First-principles data

sodium praseodymium promethium sulfide Na3PrPm2S6 (space group C2/m)
functional: r2SCAN meta-GGA
electron density-of-states effective mass: 1.3 m0
effective conduction band density of states (300 K): 3.9e+19 per cm³
splitting between the lowest and second-lowest conduction bands: 0.50 eV
effective hole mass: 1.4 m0
effective hole mass for density of states calculations: 4.4 m0
effective density of states at the valence band edge at 300 K: 2.3e+20 per cm³